Computed values

a calculation of effective masses (r2SCAN on HSE06's structure, without spin-orbit coupling) predicts that PaBiBa<sub>2</sub>O<sub>6</sub> in P2<sub>1</sub>/c has a r²SCAN mean hole effective mass m<sub>h</sub>* of 1.00 m_e, a m*<sub>DOS</sub>,e of 24.50 m_e, an electron effective mass in the lightest direction of 29.53 m_e, an energy separation to the next conduction band at the CBM of 0.06 eV, a hole density-of-states effective mass of 1.49 m_e and a hole effective mass in the lightest direction of 0.84 m_e.
a calculation of effective masses (r2SCAN on HSE06's structure, without spin-orbit coupling) predicts that SnTiZr<sub>2</sub>O<sub>8</sub> in P2 has a r²SCAN mean hole effective mass m<sub>h</sub>* of 3.24 m_e, a m*<sub>DOS</sub>,e of 5.50 m_e, an electron effective mass in the lightest direction of 1.13 m_e, a heaviest principal electron mass of 13.25 m_e, an energy separation to the next conduction band at the CBM of 0.61 eV and a hole density-of-states effective mass of 4.25 m_e.
a calculation of effective masses (r2SCAN on HSE06's structure, without spin-orbit coupling) gives Zn<sub>4</sub>Li<sub>2</sub>O<sub>5</sub> in I-4 a r²SCAN mean hole effective mass m<sub>h</sub>* of 2.05 m_e, a m*<sub>DOS</sub>,e of 0.32 m_e, an electron effective mass in the lightest direction of 0.32 m_e, a heaviest principal electron mass of 0.33 m_e, an energy separation to the next conduction band at the CBM of 5.00 eV and a hole density-of-states effective mass of 5.18 m_e.
a calculation of effective masses (r2SCAN on HSE06's structure, without spin-orbit coupling) gives AgYSe<sub>2</sub> in P3m1 a r²SCAN mean hole effective mass m<sub>h</sub>* of 0.81 m_e, a m*<sub>DOS</sub>,e of 2.61 m_e, an electron effective mass in the lightest direction of 0.72 m_e, a heaviest principal electron mass of 1.84 m_e, an energy separation to the next conduction band at the CBM of 1.74 eV and a hole density-of-states effective mass of 2.73 m_e.
a calculation of effective masses (r2SCAN on HSE06's structure, without spin-orbit coupling) predicts that Au<sub>2</sub>CaSr<sub>4</sub>O<sub>8</sub> in I4/mmm has a r²SCAN mean hole effective mass m<sub>h</sub>* of 1.72 m_e, a m*<sub>DOS</sub>,e of 0.81 m_e, an electron effective mass in the lightest direction of 0.43 m_e, a heaviest principal electron mass of 3.06 m_e, an energy separation to the next conduction band at the CBM of 1.12 eV and a hole density-of-states effective mass of 1.74 m_e.
a calculation of effective masses (r2SCAN on HSE06's structure, without spin-orbit coupling) predicts that Zn2TiO4 in Imma has a r²SCAN mean hole effective mass m<sub>h</sub>* of 1.57 m_e, a m*<sub>DOS</sub>,e of 1.04 m_e, an electron effective mass in the lightest direction of 0.81 m_e, a heaviest principal electron mass of 1.70 m_e, an energy separation to the next conduction band at the CBM of 0.79 eV and a hole density-of-states effective mass of 1.77 m_e.
a calculation of effective masses (r2SCAN on HSE06+D3's structure, without spin-orbit coupling) predicts that rock-salt SrS in Fm-3m has a r²SCAN mean hole effective mass m<sub>h</sub>* of 0.88 m_e, a m*<sub>DOS</sub>,e of 1.01 m_e, an electron effective mass in the lightest direction of 0.41 m_e, a heaviest principal electron mass of 0.41 m_e, an energy separation to the next conduction band at the CBM of 4.34 eV and a hole density-of-states effective mass of 2.01 m_e.
a calculation of effective masses (r2SCAN on HSE06's structure, without spin-orbit coupling) predicts that LiGaN in P-3m1 has a r²SCAN mean hole effective mass m<sub>h</sub>* of 0.59 m_e, a m*<sub>DOS</sub>,e of 0.93 m_e, an electron effective mass in the lightest direction of 0.37 m_e, a heaviest principal electron mass of 0.45 m_e, an energy separation to the next conduction band at the CBM of 3.44 eV and a hole density-of-states effective mass of 2.47 m_e.